Simulation summary

- uncovered amorphous HfO$_{2}$ surface, ligand transfer O* + COCl2 → O-COCl* + Cl*, which hands Cl to a top Hf atom (originally bonded to 5 O), 1.19 nm² cell: r2SCAN+rVV10 (remark: one patch of a glass that a learned potential made) length of the new Cl-Hf bond in the product 2.38 Å, length of the new C-O bond in the product 1.29 Å
- (100) facet of HfF$_{4}$, ligand transfer F* + BCl3 → Cl* + BFCl2, which hands Cl to a top Hf atom (originally bonded to 6 F), 1.52 nm² cell: r2SCAN+rVV10 length of the new Cl-Hf bond in the product 2.30 Å